Computed values

At the harmonic transition-state theory on RPBE//rev-vdW-DF2 level, the reaction Mo((CH3)3CN)2(N(CH3)2)2* → Mo((CH3)3CN)(N(CH3)2)2* + (CH3)3CN* on Mo(110) precovered with 9.1 NH per nm² (in-plane cell area 1.75 nm²) (remark: the layer rearranges into a higher form than its reference, and a lower one may exist; may be too fast, as any rise to the separated fragments isn't counted) shows a log10 of the reactive sticking coefficient at 300 °C, neglecting site blocking by the layer of -62.0.
At the harmonic transition-state theory on r2SCAN+rVV10//rev-vdW-DF2 level, the conversion of the SiI₃OC(CH₃)(CHC(CH₃)(O)) adsorbate to acetylacetonate and SiI₃ adspecies at the Si-terminated (011) face of PtSi (Miller indices for a unit cell with b < a < c) (acac: acetylacetonate) (remark: the same calculation in rev-vdW-DF2 missed its lab check on barriers; only an estimate, as no saddle converged) shows a log10 of the fraction of gas-phase collisions with the surface that lead to reaction at 300 °C of 0.0.
According to harmonic transition-state theory on rev-vdW-DF2, the elementary step AlCl₃* → AlCl₂* + Cl* on the Al-terminated (001) surface of θ-phase CuAl₂ at a preadsorbed Cu coverage of 21.9 nm⁻² (in-plane cell area 1.46 nm²) (remark: this method missed its lab check on clean surfaces' barriers; the layer has a lower arrangement that the search missed; the barrier may be too high, as the path starts above the reactants' lowest state; the saddle has no imaginary mode on a rigid slab; the surface itself rearranges; counts from the reactant's rearranged layer; the top may be too high, as its layer is in a higher form than the reactant's; the layer is metastable; the saddle is mainly another motion than the bond's breaking; may be too fast, as any rise to the separated fragments isn't counted) has a log10 of the fraction of gas-phase collisions with the surface that lead to reaction at 300 °C of 0.0.
At the harmonic transition-state theory on rev-vdW-DF2 level, Si₃H₈* → SiH₃SiH₂SiH₂* + H* on the Mo/Si-terminated (110) surface of tetragonal MoSi₂ (remark: this method missed its lab check on barriers; it probably has a faster way to split) shows a log10 of the fraction of gas-phase collisions with the surface that lead to reaction at 300 °C of 0.0.